Calculated properties

crystal	case	theory	remark	result
an adlayer of NH on Si-terminated NiSi2(111)	1.15 nm² cell	r2SCAN+rVV10//rev-vdW-DF2	not checked against measurements; the surface itself rearranges; lies above a mixture of thinner and denser layers in rev-vdW-DF2	average formation energy per adsorbate at a coverage of 5.2 nm⁻², relative to gas-phase NH$_{3}$ and H$_{2}$ 0.13 eV; average formation energy per adsorbate at a coverage of 7.8 nm⁻², relative to gas-phase NH$_{3}$ and H$_{2}$ 0.08 eV
atomic H adlayer on Si-terminated tetragonal WSi$_{2}$(112)	surface cell area 1.24 nm²	RPBE//rev-vdW-DF2	not checked against measurements	mean energy of formation per adsorbate from H$_{2}$(g) at 16.9 per nm² -0.06 eV
F adlayer on the mixed N/Ti-terminated TiN(100) surface	surface cell area 1.07 nm²	r2SCAN+rVV10//rev-vdW-DF2	not checked against measurements	mean energy of formation per adsorbate from F$_{2}$(g) at 0.9 per nm² -4.68 eV; mean energy of formation per adsorbate from F$_{2}$(g) at 3.7 per nm² -4.59 eV; mean energy of formation per adsorbate from F$_{2}$(g) at 5.6 per nm² -4.51 eV; mean energy of formation per adsorbate from F$_{2}$(g) at 7.5 per nm² -4.43 eV; mean energy of formation per adsorbate from F$_{2}$(g) at 9.3 per nm² -4.36 eV; mean energy of formation per adsorbate from F$_{2}$(g) at 11.2 per nm² -4.33 eV
adlayer of atomic Sc on Sc/Si-terminated ScSi(010) (axes c < a < b)	surface cell area 1.16 nm²	rev-vdW-DF2	not checked against measurements; lies above a mixture of thinner and denser layers in rev-vdW-DF2	average formation energy per adsorbate at a coverage of 3.4 nm⁻², relative to bulk Sc 0.64 eV; average formation energy per adsorbate at a coverage of 8.6 nm⁻², relative to bulk Sc 0.27 eV